Calculated properties

rev-vdW-DF2 gives SiSeH2 (P4/mmm) (on the lattice of SiTeH2) (remark: without LO-TO splitting) an ω_max(Γ) of 1245 1/cm.